Calculated properties

RbPt2Se3 (R-3m) | r2SCAN | enthalpy of formation: -0.76 eV atom⁻¹
InGeTe (R-3m, No. 166) | HSEsol | enthalpy of formation: -0.25 eV atom⁻¹
InMg₂PN₄ (Pmn2₁, No. 31) | r2SCAN | enthalpy of formation: -0.86 eV atom⁻¹
CuPN₂ (I-42d, No. 122) | r2SCAN | enthalpy of formation: -0.27 eV atom⁻¹
Cd₂Au₃Ba (Pnma, No. 62) | r2SCAN | enthalpy of formation: -0.53 eV atom⁻¹
Al₂Ru (I4/mmm, No. 139) | r2SCAN | enthalpy of formation: -0.75 eV atom⁻¹
Mg2Ge2As3P (C2) | r²SCAN+rVV10 | enthalpy of formation: -0.35 eV atom⁻¹
SrLaFeSnO6 (Pc) | r²SCAN+U | enthalpy of formation: -2.69 eV atom⁻¹
K₃SbO₄ (P2/c, No. 13) | r²SCANh | enthalpy of formation: -1.69 eV atom⁻¹
BiNbO4 (Pnna) | r²SCANh | enthalpy of formation: -2.30 eV atom⁻¹
Lu2CoAl3 (P63/mmc) | r2SCAN | enthalpy of formation: -0.51 eV atom⁻¹
HgY₃Te₂ (Immm, No. 71) | r²SCAN+rVV10 | enthalpy of formation: -1.26 eV atom⁻¹